Relaxed structures from a DFT study of interstitial Na at the perfect screw dislocation in ZnTe (F-43m)

They can include metastable forms and reference structures, such as a clean host or a free molecule. Learned potentials proposed many of the starting structures, and made any amorphous part.

The defect in the dipole's cell (NaTe288Zn288, charge +1), relaxed in r2SCAN:
577
Lattice="22.9788 -21.1906 2.1604 22.2197 21.1906 -2.162 0 0 17.2967" pbc="T T T"
Zn 32.448 11.055 -1.034
Te 14.893 10.082 -0.862
Te 29.929 10.226 -0.8
Zn 14.908 7.429 -0.746
Zn 17.393 10.964 -0.686
Te 17.388 13.612 -0.68
Zn 27.393 14.6 -0.67
Te 19.929 6.579 -0.556
Te 27.432 6.687 -0.584
Te 22.41 10.143 -0.596
Zn 24.9 11.054 -0.627
Te 24.898 13.701 -0.578
Zn 19.879 14.516 -0.565
Zn 22.413 7.496 -0.524
Zn 19.951 3.933 -0.368
Zn 27.426 4.053 -0.409
Te 19.855 17.162 -0.42
Zn 22.336 18.082 -0.383
Te 24.97 3.11 -0.306
Te 22.243 20.724 -0.103
Zn 25.061 0.48 0.048
Te 22.614 -0.465 0.063
Te 29.991 -0.423 0.112
Zn 17.651 0.376 0.063
Te 15.209 -0.556 0.155
Zn 22.701 -3.107 0.347
Te 6.11 3.152 0.337
Te 27.673 -3.97 0.458
Zn 30.139 -3.176 0.542
Zn 38.787 3.881 0.466
Zn 15.23 -3.172 0.56
Zn 8.56 4.095 0.641
Te 36.285 2.963 0.679
Te 8.597 6.719 0.769
Te 32.825 -7.505 0.879
Zn 12.746 -6.667 0.959
Te 12.742 -4.038 0.967
Zn 33.73 7.5 0.977
Te 11.117 10.138 1.038
Na 32.788 -1.725 1.076
Zn 11.129 7.484 1.138
Te 33.715 10.145 1.083
Te 10.224 -7.489 1.243
Zn 35.338 -6.673 1.172
Te 35.319 -4.015 1.171
Te 31.196 6.723 1.34
Zn 13.633 10.973 1.264
Te 13.688 2.943 1.417
Zn 28.662 11.098 1.388
Zn 7.665 -3.085 1.54
Zn 31.142 4.105 1.464
Te 16.163 6.53 1.455
Te 18.652 10.091 1.492
Te 26.168 10.195 1.526
Te 28.668 13.742 1.464
Zn 16.129 14.487 1.47
Zn 37.833 -3.156 1.588
Zn 16.172 3.868 1.644
Te 23.682 6.633 1.65
Zn 18.654 7.44 1.581
Zn 26.163 7.553 1.581
Zn 21.143 11.001 1.562
Te 21.139 13.65 1.593
Zn 23.629 14.561 1.6
Te 5.151 -3.939 1.66
Te 21.234 3.059 1.831
Te 28.701 3.157 1.765
Zn 23.701 3.991 1.834
Te 23.602 17.209 1.753
Te 37.806 -0.532 1.975
Te 7.424 -0.416 1.963
Zn 40.267 0.389 2.067
Zn 2.48 0.47 2.067
Te 26.327 -0.427 2.243
Zn 13.818 0.312 2.215
Zn 21.358 0.425 2.195
Zn 28.754 0.552 2.242
Te 18.908 -0.512 2.25
Te 21.622 -18.132 2.444
Zn 24.095 -17.205 2.439
Zn 9.687 0.69 2.442
Te 23.968 -3.984 2.537
Zn 18.964 -3.153 2.54
Zn 4.844 4.036 2.513
Te 24.065 -14.562 2.627
Zn 26.442 -3.067 2.606
Te 40.087 3.011 2.567
Zn 19.04 -13.747 2.697
Zn 26.549 -13.651 2.695
Zn 21.522 -10.191 2.722
Te 21.515 -7.542 2.696
Zn 24 -6.635 2.69
Te 16.491 -4.066 2.713
Te 16.544 -14.653 2.821
Te 19.031 -11.098 2.792
Te 26.545 -11.004 2.756
Te 29.038 -7.464 2.827
Zn 16.504 -6.703 2.822
Te 31.541 -3.966 2.846
Te 9.869 3.251 2.833
Zn 29.04 -10.116 2.896
Zn 14.013 -10.207 3.016
Zn 31.559 -6.651 3.003
Zn 35.05 3.933 2.97
Te 14.004 -7.567 3.085
Te 34.997 6.58 3.081
Zn 11.502 -3.09 3.161
Te 34.29 -0.562 3.336
Zn 32.448 11.052 3.29
Te 36.605 -7.569 3.362
Zn 34.146 -3.197 3.438
Te 11.643 -0.5 3.441
Te 12.394 6.576 3.355
Zn 8.962 -6.577 3.453
Zn 12.442 3.922 3.467
Zn 29.918 7.586 3.53
Te 14.891 10.082 3.46
Te 29.929 10.221 3.522
Te 8.972 -3.921 3.629
Te 32.474 3.256 3.585
Zn 14.908 7.43 3.576
Zn 17.391 10.964 3.636
Te 17.387 13.612 3.641
Te 39.092 -4.06 3.747
Te 27.433 6.68 3.738
Te 22.409 10.143 3.728
Zn 24.899 11.054 3.697
Te 24.897 13.701 3.746
Zn 27.392 14.601 3.655
Te 19.928 6.579 3.767
Zn 22.412 7.496 3.8
Zn 19.878 14.518 3.757
Zn 3.869 -3.073 3.863
Zn 41.576 -3.147 3.912
Te 17.48 3 3.869
Zn 27.431 4.046 3.921
Te 19.855 17.164 3.901
Zn 22.335 18.083 3.94
Te 24.972 3.107 4.018
Zn 19.951 3.932 3.956
Zn 32.267 0.728 4.069
Te 41.512 -0.507 4.204
Te 3.733 -0.428 4.191
Zn 43.971 0.426 4.249
Zn 6.17 0.537 4.182
Te 22.244 20.726 4.22
Zn 36.583 0.363 4.265
Te 22.617 -0.467 4.386
Zn 17.651 0.375 4.388
Zn 25.066 0.476 4.37
Te 15.209 -0.557 4.48
Te 30.008 -0.413 4.46
Te 25.358 -18.086 4.578
Zn 20.347 -17.253 4.642
Te 20.227 -4.029 4.716
Zn 22.698 -3.108 4.675
Te 6.11 3.151 4.661
Te 20.313 -14.609 4.834
Zn 22.8 -13.696 4.801
Te 27.742 -3.942 4.792
Zn 38.799 3.889 4.797
Te 27.814 -14.516 4.859
Te 22.79 -11.049 4.879
Zn 25.279 -10.143 4.91
Te 25.273 -7.492 4.865
Zn 20.251 -6.674 4.856
Zn 15.23 -3.173 4.884
Zn 30.243 -3.076 4.933
Zn 15.293 -13.749 5.024
Zn 17.772 -10.222 4.971
Te 17.764 -7.579 4.972
Zn 27.764 -6.599 4.962
Te 36.311 2.958 5.015
Zn 8.559 4.094 4.965
Zn 30.3 -13.619 5.067
Te 15.271 -11.104 5.145
Te 30.306 -10.979 5.082
Te 8.596 6.717 5.094
Te 32.824 -7.511 5.216
Zn 32.826 -10.165 5.321
Zn 12.745 -6.669 5.283
Te 12.741 -4.039 5.291
Zn 33.729 7.499 5.302
Te 11.117 10.134 5.364
Te 33.716 10.144 5.407
Zn 35.358 -6.736 5.517
Zn 11.128 7.483 5.463
Te 10.224 -7.492 5.566
Te 35.38 -4.105 5.572
Zn 13.638 10.952 5.601
Te 13.688 2.942 5.741
Te 31.196 6.724 5.664
Zn 28.663 11.096 5.709
Zn 31.152 4.107 5.786
Te 16.162 6.53 5.778
Te 18.651 10.092 5.815
Te 26.168 10.194 5.848
Te 28.667 13.741 5.786
Zn 16.136 14.475 5.8
Zn 37.866 -3.175 5.919
Zn 7.664 -3.085 5.864
Zn 18.653 7.44 5.904
Zn 26.163 7.551 5.902
Zn 21.141 11.002 5.885
Te 21.138 13.651 5.916
Zn 23.628 14.562 5.923
Te 5.15 -3.939 5.984
Zn 16.172 3.867 5.966
Te 23.682 6.632 5.972
Te 28.705 3.157 6.093
Te 23.603 17.21 6.076
Te 21.234 3.058 6.155
Zn 23.701 3.99 6.156
Te 7.422 -0.416 6.288
Te 37.843 -0.564 6.351
Zn 40.283 0.379 6.406
Zn 2.481 0.472 6.39
Zn 13.817 0.312 6.539
Zn 21.36 0.425 6.517
Te 18.909 -0.512 6.574
Te 26.321 -0.427 6.57
Zn 28.748 0.548 6.574
Te 21.621 -18.131 6.768
Zn 24.094 -17.204 6.763
Zn 9.685 0.69 6.767
Zn 4.844 4.039 6.836
Te 23.974 -3.983 6.859
Zn 18.963 -3.152 6.866
Zn 26.452 -3.072 6.911
Te 40.092 3.005 6.896
Te 24.066 -14.56 6.951
Zn 19.045 -13.743 7.022
Zn 26.55 -13.647 7.019
Zn 21.524 -10.188 7.046
Te 21.516 -7.54 7.02
Zn 24.002 -6.632 7.012
Te 16.491 -4.066 7.037
Te 16.55 -14.648 7.147
Te 19.033 -11.096 7.116
Te 26.548 -11 7.08
Te 29.046 -7.454 7.148
Zn 16.503 -6.703 7.146
Te 31.574 -3.924 7.147
Zn 29.042 -10.105 7.219
Te 9.869 3.25 7.157
Zn 14.013 -10.207 7.341
Zn 31.555 -6.587 7.324
Zn 35.042 3.93 7.305
Te 14.004 -7.567 7.409
Te 34.264 -0.513 7.412
Te 34.997 6.579 7.405
Zn 11.501 -3.091 7.484
Zn 32.447 11.053 7.613
Te 36.617 -7.597 7.71
Zn 34.098 -3.097 7.656
Te 12.394 6.574 7.681
Zn 8.961 -6.578 7.776
Te 11.642 -0.5 7.765
Zn 12.441 3.92 7.792
Te 14.898 10.07 7.792
Te 29.929 10.223 7.845
Te 32.468 3.249 7.91
Zn 14.91 7.421 7.905
Zn 29.917 7.589 7.851
Te 8.971 -3.922 7.952
Zn 17.395 10.959 7.964
Zn 24.898 11.055 8.019
Te 17.393 13.606 7.972
Zn 27.391 14.603 7.976
Te 39.108 -4.075 8.085
Te 19.927 6.58 8.09
Te 27.432 6.684 8.061
Zn 22.411 7.497 8.122
Te 22.408 10.144 8.051
Te 24.896 13.702 8.069
Zn 19.882 14.514 8.084
Zn 41.584 -3.153 8.243
Zn 3.869 -3.071 8.186
Te 17.478 3.001 8.193
Zn 27.43 4.049 8.24
Te 19.864 17.16 8.23
Zn 32.281 0.696 8.333
Te 24.971 3.109 8.341
Zn 19.95 3.933 8.279
Zn 22.341 18.083 8.266
Te 41.529 -0.512 8.539
Te 3.732 -0.426 8.515
Zn 6.169 0.539 8.506
Zn 36.43 0.327 8.61
Zn 43.983 0.427 8.578
Te 22.247 20.725 8.551
Te 22.615 -0.466 8.711
Zn 17.649 0.376 8.71
Zn 25.064 0.477 8.693
Te 15.208 -0.556 8.803
Te 30.015 -0.413 8.784
Te 25.359 -18.084 8.901
Zn 20.348 -17.254 8.969
Te 20.23 -4.028 9.039
Zn 22.703 -3.108 8.995
Te 6.11 3.154 8.985
Zn 22.801 -13.695 9.126
Te 27.744 -3.941 9.109
Zn 38.79 3.881 9.119
Te 20.314 -14.609 9.16
Te 27.815 -14.513 9.183
Te 22.791 -11.048 9.203
Zn 25.28 -10.141 9.233
Te 25.275 -7.491 9.188
Zn 20.252 -6.673 9.18
Zn 15.228 -3.172 9.207
Zn 30.249 -3.081 9.225
Zn 15.293 -13.749 9.35
Zn 17.772 -10.222 9.296
Te 17.765 -7.578 9.297
Zn 27.766 -6.595 9.279
Te 36.3 2.956 9.349
Zn 8.559 4.097 9.289
Zn 30.301 -13.613 9.39
Te 30.309 -10.973 9.404
Te 8.597 6.72 9.416
Te 15.272 -11.103 9.47
Te 32.824 -7.496 9.529
Zn 32.827 -10.151 9.64
Zn 12.745 -6.668 9.607
Te 12.74 -4.038 9.615
Zn 33.729 7.503 9.622
Te 11.117 10.14 9.685
Te 33.716 10.148 9.73
Zn 35.347 -6.688 9.825
Te 35.355 -4.055 9.824
Zn 11.129 7.488 9.785
Te 10.223 -7.49 9.89
Zn 13.637 10.962 9.917
Te 31.195 6.729 9.986
Zn 28.66 11.103 10.03
Te 13.689 2.942 10.066
Zn 31.151 4.112 10.096
Te 16.164 6.529 10.108
Te 18.653 10.09 10.143
Te 28.667 13.746 10.109
Zn 16.133 14.481 10.122
Zn 37.842 -3.175 10.233
Zn 7.664 -3.084 10.188
Zn 18.655 7.438 10.23
Zn 26.161 7.554 10.224
Te 26.167 10.197 10.171
Zn 21.144 11 10.211
Te 21.14 13.649 10.244
Zn 23.63 14.561 10.249
Te 5.15 -3.937 10.307
Zn 16.173 3.867 10.294
Te 23.681 6.634 10.295
Te 28.704 3.164 10.414
Te 23.603 17.209 10.405
Te 21.232 3.06 10.478
Zn 23.698 3.993 10.476
Te 37.83 -0.557 10.646
Te 7.424 -0.414 10.611
Zn 40.275 0.383 10.72
Zn 2.483 0.472 10.718
Zn 21.355 0.426 10.839
Te 18.906 -0.512 10.897
Te 26.323 -0.424 10.894
Zn 13.818 0.312 10.864
Zn 28.75 0.553 10.876
Te 21.625 -18.13 11.094
Zn 24.097 -17.202 11.088
Zn 9.686 0.692 11.09
Te 23.977 -3.982 11.181
Zn 18.962 -3.152 11.187
Zn 26.456 -3.069 11.224
Te 40.091 3.007 11.217
Zn 4.845 4.039 11.161
Te 24.068 -14.559 11.276
Zn 19.043 -13.745 11.346
Zn 26.551 -13.646 11.343
Te 21.518 -7.54 11.344
Zn 24.003 -6.631 11.334
Te 19.033 -11.096 11.44
Te 26.549 -10.999 11.404
Zn 21.524 -10.188 11.369
Te 16.49 -4.065 11.361
Te 16.548 -14.652 11.471
Zn 29.043 -10.103 11.54
Te 29.047 -7.453 11.469
Zn 16.503 -6.702 11.47
Te 31.567 -3.924 11.463
Te 9.87 3.253 11.481
Zn 31.557 -6.587 11.639
Zn 35.046 3.944 11.612
Zn 14.013 -10.205 11.664
Te 14.004 -7.566 11.733
Te 34.251 -0.499 11.692
Te 34.996 6.59 11.729
Zn 11.501 -3.089 11.809
Zn 34.086 -3.087 11.917
Zn 32.448 11.057 11.935
Te 36.614 -7.584 12.014
Te 12.395 6.577 12.003
Zn 8.962 -6.576 12.099
Te 11.643 -0.499 12.089
Zn 12.442 3.923 12.116
Te 14.892 10.083 12.116
Te 32.466 3.269 12.229
Zn 14.909 7.431 12.229
Zn 29.911 7.603 12.165
Te 29.927 10.234 12.166
Te 8.972 -3.92 12.276
Zn 17.393 10.963 12.288
Zn 24.9 11.054 12.344
Te 17.388 13.611 12.296
Zn 27.393 14.601 12.303
Te 39.109 -4.067 12.397
Te 19.929 6.579 12.417
Te 27.43 6.69 12.383
Zn 22.413 7.496 12.448
Te 22.411 10.143 12.377
Te 24.898 13.701 12.395
Zn 19.879 14.516 12.409
Zn 3.87 -3.072 12.513
Te 17.48 3.001 12.519
Zn 41.586 -3.15 12.563
Zn 32.273 0.717 12.612
Zn 19.952 3.932 12.605
Zn 27.424 4.056 12.555
Te 19.854 17.162 12.556
Zn 22.335 18.082 12.592
Te 24.967 3.113 12.663
Te 3.735 -0.427 12.841
Zn 6.172 0.538 12.831
Te 41.514 -0.51 12.861
Zn 36.443 0.321 12.881
Zn 43.971 0.426 12.903
Te 22.244 20.724 12.872
Te 22.61 -0.466 13.032
Zn 17.651 0.375 13.036
Zn 25.055 0.481 13.007
Te 15.209 -0.556 13.128
Te 30.02 -0.408 13.099
Te 25.36 -18.084 13.226
Zn 20.349 -17.254 13.292
Zn 22.697 -3.108 13.312
Te 6.111 3.154 13.309
Zn 22.801 -13.695 13.45
Te 20.226 -4.029 13.361
Te 27.746 -3.94 13.43
Zn 38.79 3.882 13.439
Te 20.314 -14.609 13.483
Te 27.816 -14.512 13.507
Te 22.792 -11.048 13.527
Te 25.276 -7.491 13.512
Zn 20.251 -6.674 13.502
Zn 15.23 -3.172 13.532
Zn 30.246 -3.073 13.533
Zn 17.773 -10.221 13.619
Zn 25.281 -10.142 13.557
Te 17.765 -7.578 13.62
Zn 27.767 -6.597 13.598
Zn 8.56 4.097 13.613
Zn 15.293 -13.747 13.671
Zn 30.302 -13.614 13.714
Te 30.309 -10.973 13.727
Te 36.3 2.951 13.654
Te 8.597 6.72 13.741
Te 15.272 -11.101 13.793
Te 32.823 -7.495 13.851
Zn 12.746 -6.666 13.93
Te 12.741 -4.037 13.939
Zn 33.729 7.511 13.943
Zn 32.828 -10.153 13.963
Te 11.118 10.14 14.007
Zn 35.351 -6.71 14.14
Te 35.387 -4.068 14.074
Zn 11.13 7.486 14.109
Te 33.716 10.155 14.054
Te 10.224 -7.487 14.214
Zn 13.633 10.974 14.245
Te 31.189 6.757 14.303
Te 13.689 2.943 14.39
Zn 31.137 4.149 14.391
Te 16.164 6.531 14.429
Zn 28.663 11.098 14.359
Te 28.669 13.743 14.435
Zn 16.131 14.485 14.446
Zn 7.665 -3.084 14.512
Te 18.653 10.091 14.466
Te 26.169 10.196 14.498
Zn 21.144 11.001 14.535
Te 5.152 -3.938 14.633
Zn 37.866 -3.167 14.552
Zn 16.173 3.868 14.617
Te 23.683 6.634 14.622
Zn 18.655 7.44 14.554
Zn 26.164 7.554 14.551
Te 21.14 13.65 14.567
Zn 23.63 14.56 14.573
Te 28.7 3.179 14.733
Te 23.603 17.209 14.727
Te 21.234 3.059 14.804
Zn 23.7 3.992 14.803
Te 7.425 -0.415 14.936
Te 37.805 -0.547 14.963
Zn 40.26 0.384 15.046
Zn 2.481 0.471 15.04
Te 18.909 -0.511 15.223
Te 26.309 -0.422 15.214
Zn 13.818 0.313 15.188
Zn 21.358 0.426 15.166
Zn 28.719 0.57 15.154
Te 21.623 -18.131 15.418
Zn 24.096 -17.204 15.412
Zn 9.687 0.692 15.414
Te 23.964 -3.984 15.502
Zn 18.965 -3.152 15.512
Zn 26.434 -3.067 15.525
Te 40.086 3.008 15.54
Zn 4.845 4.038 15.485
Te 24.067 -14.56 15.6
Zn 19.042 -13.745 15.669
Zn 26.551 -13.647 15.667
Te 26.549 -11 15.728
Zn 21.523 -10.19 15.693
Te 21.515 -7.542 15.667
Zn 24 -6.635 15.656
Te 16.492 -4.064 15.685
Te 16.547 -14.652 15.793
Te 19.032 -11.097 15.764
Te 29.046 -7.454 15.792
Zn 16.505 -6.701 15.794
Te 31.573 -3.931 15.789
Te 9.87 3.252 15.805
Zn 29.044 -10.108 15.865
Zn 35.067 3.948 15.907
Zn 14.015 -10.202 15.987
Zn 31.56 -6.61 15.97
Te 34.228 -0.494 15.988
Te 34.995 6.591 16.048
Te 14.006 -7.564 16.057
Zn 34.154 -3.155 16.137
Zn 11.502 -3.09 16.133
Te 36.604 -7.566 16.347
Te 12.395 6.577 16.327
Zn 8.962 -6.577 16.424
Te 11.643 -0.499 16.414
Zn 12.442 3.923 16.44
Te 32.46 3.323 16.525
Zn 29.916 7.593 16.504
Te 8.973 -3.921 16.601
Te 39.088 -4.062 16.733
Zn 32.173 0.801 16.716
Zn 3.87 -3.073 16.836
Te 17.48 3.001 16.842
Zn 41.573 -3.151 16.891
Te 41.513 -0.509 17.179
Te 3.733 -0.428 17.164
Zn 36.443 0.363 17.199
Zn 43.972 0.425 17.224
Zn 6.171 0.537 17.155
Te 25.359 -18.085 17.55
Zn 20.346 -17.256 17.615
Te 20.229 -4.029 17.687
Te 20.311 -14.611 17.807
Te 27.816 -14.514 17.831
Zn 22.798 -13.7 17.773
Te 25.263 -7.502 17.837
Zn 20.252 -6.674 17.828
Te 22.786 -11.053 17.851
Zn 17.773 -10.221 17.943
Zn 25.275 -10.152 17.881
Te 17.766 -7.578 17.944
Zn 27.758 -6.633 17.927
Zn 15.294 -13.745 17.994
Zn 30.302 -13.616 18.039
Te 15.272 -11.101 18.117
Te 30.309 -10.975 18.053
Zn 32.83 -10.165 18.289
